Calculated properties

indium gallium zinc oxide [No. 10], complex formed by an O vacancy defect and substitutional Li on the Zn site, row-ordered Ga/Zn, charge state 0, S = 1/2, O site coordinated by 3 In and 1 Zn at an average of 2.12 Å, approximately Cs symmetry | r²SCAN on HSE06 geometries (remark: this charge is never the stable one) | net spin on all the Ga atoms: 0.02 electrons | net spin on all the In atoms: 0.45 electrons | net spin on all the Li atoms: 0.04 electrons | net spin on all the O atoms: 0.48 electrons | net spin on all the Zn atoms: 0.02 electrons
alpha-gallium(III) nitride, Ti interstitial, q = +2, S = 1, approx. C3v | DD-PBE0 on HSE06 geometries | net spin on all the Ga atoms: 0.20 electrons | net spin on all the N atoms: 0.38 electrons | net spin on all the Ti atoms: 1.42 electrons